r2SCAN run on cubic perovskite CsHgF3 (space group Pm-3m) finished: maximum polar LO phonon wavenumber = 412 1/cm
r²SCAN+U and HSE06 run on columbite-type nickel metavanadate (space group Pbcn) finished: maximum polar LO phonon wavenumber = 918 1/cm
r²SCAN and r²SCAN+rVV10 run on palladium(II) nitrate (space group P2_1/c) finished: maximum polar LO phonon wavenumber = 1573 1/cm
r2SCAN run on beta-bismuth(III) oxide finished: maximum polar LO phonon wavenumber = 646 1/cm
r²SCAN and r²SCAN+rVV10 run on K2CuAs (space group Cmcm) finished: maximum polar LO phonon wavenumber = 292 1/cm
r2SCAN run on Bi2TiO5 (space group C2/c) finished: maximum polar LO phonon wavenumber = 818 1/cm
r2SCAN run on β-B2O3 (space group Cmc21) finished: maximum polar LO phonon wavenumber = 1537 1/cm
r2SCAN run on HoPtSb (space group F-43m) finished: maximum polar LO phonon wavenumber = 153 1/cm